Simulation summary

At the r2SCAN+rVV10 level, BaCuSe<sub>2</sub> (No. 129) shows a K<sub>0</sub> of 53 GPa.
At the r²SCAN level, La<sub>3</sub>AuSnS<sub>7</sub> (No. 173) shows a K<sub>0</sub> of 62 GPa.
According to r²SCAN, Mg<sub>8</sub>Pd<sub>2</sub>Au (No. 12) has a K<sub>0</sub> of 56 GPa.
According to r²SCAN, Y<sub>2</sub>Ni<sub>3</sub>IrGe<sub>4</sub> (No. 115) has a K<sub>0</sub> of 139 GPa.
At the r²SCAN level, VFeCo2 (P4/mmm) shows a K<sub>0</sub> of 192 GPa.
According to r²SCAN, V<sub>3</sub>WMo<sub>8</sub> (No. 71) has a K<sub>0</sub> of 259 GPa.
According to r2SCAN+rVV10, BaSnP (No. 129) has a K<sub>0</sub> of 40 GPa.
At the r²SCAN level, Ba<sub>13</sub>Au<sub>2</sub> (No. 2) shows a K<sub>0</sub> of 9 GPa.
According to r²SCAN, Y<sub>3</sub>Au<sub>4</sub> (No. 148) has a K<sub>0</sub> of 96 GPa.
According to r²SCAN, BaRh<sub>2</sub>In<sub>2</sub> (No. 12) has a K<sub>0</sub> of 59 GPa.
At the r²SCAN level, La<sub>4</sub>Pd<sub>2</sub>Ga<sub>5</sub> (No. 10) shows a K<sub>0</sub> of 64 GPa.
According to r²SCAN, Nb<sub>3</sub>SeS<sub>3</sub> (No. 176) has a K<sub>0</sub> of 85 GPa.